r²SCAN gives La2Fe2Al (P4/mbm) a R(450 nm) of 54 %, a R(550 nm) of 59 %, a R(633 nm) of 60 % and a R(650 nm) of 61 %.